Computed values

| Compound | Symmetry | Functional | Result |
|---|---|---|---|
| In4N2PSb | Cm | GGA-PBEsol | bulk modulus 71 GPa |
| CrB-type nickel monoboride | - | GGA-PBEsol | lowest q = 0 optical phonon frequency ν_opt (minus sign if imaginary) 207.7 1/cm |